Compound, Space group, Case, Functional, Remark, Surface energy [J/m2]
SbSc2Te, P63/mmc, "(11-20) slab, film 6.1 angstroms in thickness", PET-OMat-S (machine-learned potential), -, 0.9
LaSiZn3, I4mm, "(1 0 0) slab, film 6.2 angstroms in thickness", HSE, doubtful: it includes the strain energy of another functional's geometry, 1.2
Ga4Y, Imma, "(1 0 0) slab, film 4.4 angstroms in thickness", HSE, doubtful: it includes the strain energy of another functional's geometry, 0.9
LuPb2, I4/mmm, "(1 0 0) slab, film 9.6 angstroms in thickness", GGA-PBEsol, -, 0.9